When Mn2BaP2 (space group I4/mmm, No. 139) is calculated with HSE06+D3, the elastic constant C33 is 93.4 GPa, the elastic constant C44 is 32.8 GPa and the elastic constant C66 is 47.1 GPa.

When antifluorite Be2B is calculated with MS2, the elastic constant C33 is 245 GPa, the elastic constant C44 is 133 GPa and the elastic constant C66 is 133 GPa.